DFT results

lead(II) oxide (Fm3̄m, #225)
functional: rev-vdW-DF2
relative energy vs. the Cmce polymorph: 122.8 meV atom⁻¹

cobalt digermanide (I4/mmm, #139)
functional: LDA
remark: doubtful: it includes the strain energy of another functional's geometry
relative energy vs. the Cmce polymorph: 363.8 meV atom⁻¹

α-tin monoxide (P4/nmm, #129)
functional: r2SCAN+D3(BJ)
relative energy vs. the Cmce polymorph: -152.9 meV atom⁻¹

cobalt disilicide (P6/mmm, #191)
functional: PET-OMat-S (machine-learned potential)
relative energy vs. the Cmce polymorph: 727.4 meV atom⁻¹